First-principles data

Formula, Case, Functional, Shortest bond from adsorbate Si to surface Ir [Å], Shortest bond from adsorbate H to surface Ir [Å]
SiH3(NEt2) adsorbed on bare Ir(111), "coverage 0.98 per nm², reacted: split into SiC4H10N (on Ir) and 3 × H (on Ir), 3 Si-H bonds opened", r²SCAN+rVV10, 2.29, 1.59